Simulation summary

Task: estimate the r²SCAN+rVV10 result for one Zr atom on free-standing monolayer h-BN with a four-atom hole (one N and its three neighbours) whose 6 rim atoms each carry one H (where it lands, in a periodic sheet of 74 atoms).
Answer: highest occupied eigenvalue aligned to the electrostatic vacuum potential on the atom's side -3.15 eV and lowest unoccupied level relative to vacuum on the atom side -2.08 eV